amorphous In-Zn mixed oxide with a molar In-to-Zn ratio of 1:3, O atom (bonded to 4 Zn; 2.95 Å from the defect) at an O vacancy holding one H (charge -1; as H on metal; the missing O was bonded to 2 In and 2 Zn; nearest metals Zn at 1.9 Å, In at 1.9 Å, Zn at 2.1 Å, In at 2.4 Å and Zn at 2.7 Å) by r²SCAN (remark: such values missed their lab check; a learned potential made the glass; it may ionize in a larger cell; metals trap two of the electrons, and in HSE06 such forms are almost never as stable as charge +1) → quadrupole coupling C_Q of ¹⁷O 2.63 MHz, field-gradient asymmetry η 0.64
MgO, (B_Mg–V_O) defect complex, charge +2, Cs symmetry, local vibrational mode: the 4th highest of 4 by r²SCAN → share of the mode's kinetic energy (on the defect's B) 0.57, share of the mode's kinetic energy (on an O 1.40 Å from the defect's B) 0.08, share of the mode's kinetic energy (on an O 1.41 Å from the defect's B, the higher in share of 2 such) 0.07, share of the mode's kinetic energy (on an O 1.41 Å from the defect's B, the lower in share of 2 such) 0.07, angle of the motion from a ⟨111⟩ direction (for the defect's B) 2 degrees
the reaction Mo(PF3)6* → Mo(PF3)5* + PF3* on Mo(110) precovered with 6.8 O per nm², 1.75 nm² cell by r2SCAN+rVV10//rev-vdW-DF2 (remark: this method puts whole depositions too far uphill; a bond is so stretched that an adsorbate may be little more than its pieces) → reaction energy (each species adsorbed separately) -1.38 eV
BN, PKA on the B sublattice, hexagonal BN structure, bonded to 3 N, 192-atom cell at 0 K, at r2SCAN+rVV10's lattice, kicked along [0.82 0.18 -1 0.92], 69° from pointing at a bonded neighbour, on a line that passes 0.7 Å from the B atom 4.3 Å ahead, one trajectory after a recoil of 35.7 eV by r2SCAN molecular dynamics → potential energy over the perfect crystal's (at 2.23 fs) 2.90 eV, potential energy over the perfect crystal's (at 3.13 fs) 4.78 eV, potential energy over the perfect crystal's (at 4.53 fs) 7.78 eV, potential energy over the perfect crystal's (at 7.01 fs) 12.42 eV, potential energy over the perfect crystal's (at 10.33 fs) 16.34 eV, potential energy over the perfect crystal's (at 15.37 fs) 21.34 eV
Se at the coincidence boundary between Cu (111) and Ru (0001), substituting on the most compressed Cu site, one solute atom per 0.72 nm², matched at 13:12 surface cells, rotated by 16.1°, Ru strained by -2.7% and -2.7% by r²SCAN (remark: not checked against measurements; an idealized interface, with no sites tried inside the Ru) → segregation energy from a substitutional site in bulk Cu (negative if bound) 0.04 eV
uncoated RuAl(110) substrate, ordered monolayer of the phosphonic acid C4H11O3P (R-PO(OH)2 → RPO3* + H2, R = butyl), 3.19 molecules per nm², 2 per cell by rev-vdW-DF2 (remark: this kind of calculation missed its lab check; r2SCAN+rVV10's magnetism here may be an artefact; such changes were mostly too negative; the molecules pull a cation off the surface, and may etch it) → change in work function on coating -1.40 eV
baddeleyite-type HfO₂, (S_O–Sn_Hf) defect complex, charge -1, spin 1/2, on the O site with 3 Hf at a mean 2.08 Å, about C1 symmetry, nucleus: O with 3 Hf at 2.09 to 2.24 Å and 1 Sn at 2.13 Å, 2.13 Å from the atom with the most spin by PBEsol on HSE06 geometries (remark: this charge is never the stable one) → isotropic ¹⁷O hyperfine coupling a -76.5 MHz, axial ¹⁷O hyperfine coupling b (A∥ = a + 2b) -8.15 MHz, quadrupole coupling eQVzz/h of ¹⁷O -2.07 MHz, net spin on the atom (in its Voronoi cell) 0.068 electrons
gas-phase oxygen transfer Ir(hfac)(CO)2 + N2O → IrO(hfac)(CO)2 + N2, hfac: hexafluoroacetylacetonate by transition-state theory with Eckart tunneling on ωB97M-V//ωB97X-D3(BJ) (remark: this method missed its lab check on rates; a far lower saddle may exist) → log10 of the reaction probability per collision (100 °C, high-pressure limit) -29.3, log10 of the reaction probability per collision (200 °C, high-pressure limit) -23.9, log10 of the reaction probability per collision (300 °C, high-pressure limit) -20.4, log10 of the reaction probability per collision (400 °C, high-pressure limit) -18.0
post-reactive complex for TaH₂(CH₃)Cl₂ + BH₃ → TaH₃Cl₂ + BH₂CH₃ (ligand exchange, gas phase), singlet by PW6B95-D3(BJ)//ωB97X-D3(BJ) (remark: not checked against measurements) → enthalpy at 298 K relative to the separated reactants -214.1 kJ/mol
ZrSi₂ (space group Cmcm), random substitution of silicon by carbon, 5.9 per 100 lattice sites, or 9% of the Si sites by LDA on PBEsol geometries → density of states at the Fermi level 0.25 states/(eV atom)
third intermediate (INT3) in the aqueous HF cleavage of the Si-N bond of Si(NHSiH₃)₂(NH₂)-NHSiH₃, a silicon nitride cluster model, 3 further explicit waters, etchant at 1 mol/L, associative path; at this point: adduct by ωB97M-V/SMD//B3LYP-D4 → Si-N Wiberg bond order (bond to the leaving group) 0.72, intrinsic atomic orbital charge on the central Si 1.74 e, intrinsic atomic orbital charge on the leaving N -1.16 e, Si-F Wiberg bond order (new bond) 0.46
gaseous Ir(acac)3, name: tris(acetylacetonato)iridium by binary-encounter-Bethe (BEB) theory on G0W0 levels//ωB97X-D3(BJ) (remark: not checked against measurements) → peak total electron-impact ionization cross section 57.7 Å², electron energy at the peak of the ionization cross section 77 eV
5-layer stack of H-MoTe2 in AbA BcB AbA CaC AbA stacking, sites lettered from the bottom, anions in capitals by rev-vdW-DF2 (remark: not checked against measurements) → valence band maximum relative to the vacuum above -4.973 eV, conduction band minimum relative to the vacuum above -4.174 eV
SiO₂(101) (α-cristobalite, 4.9 single silanols/nm²), reaction O-SiH2(NHtBu)* + H2O2 → O-SiH(NHtBu)(OH)* + H2O (oxidant's insertion; following O-H* + SiH2(NHtBu)2 → O-SiH2(NHtBu)* + tBuNH2; the grafted Si is bonded to one O of the surface), 1.63 nm² cell by transition-state theory on rev-vdW-DF2//r2SCAN+rVV10 (remark: not checked against measurements) → log10 of the rate of crossing the barrier in s⁻¹ (from the gas at 1 Torr, per free site, 100 °C) -2.6, log10 of the rate of crossing the barrier in s⁻¹ (from the gas at 1 Torr, per free site, 200 °C) -1.8, log10 of the rate of crossing the barrier in s⁻¹ (from the gas at 1 Torr, per free site, 300 °C) -1.3, log10 of the rate of crossing the barrier in s⁻¹ (from the gas at 1 Torr, per free site, 400 °C) -0.9, log10 of the rate constant of crossing the barrier in s⁻¹ (from the adsorbed state, 100 °C) -0.7, log10 of the rate constant of crossing the barrier in s⁻¹ (from the adsorbed state, 200 °C) 2.0
hawleyite (CdS), Mnᵢ defect by r²SCAN (remark: a lower state may be missing) → unpaired electrons (charge +2) 5, local moment on the Mn atom (charge +2, in its PAW sphere) 4.30 μB
hydrogenated amorphous silicon carbide (a-SiC:H, 42 at.% H, Si₄₀C₄₄H₆₀ cell), reaction Si-H + H2S → Si-SH + H2 of one molecule with one Si-H bond, at one 1.48 Å bond picked as typical, with the attacked Si bonded to 1 H, 1 C and 2 Si, and the leaving H to 1 Si by r2SCAN on r2SCAN+rVV10 geometries (remark: not checked against measurements; the glass is a bond-switching model) → energy of the molecule beside the bond before it reacts (relative to the free gas and the empty glass) 0.48 eV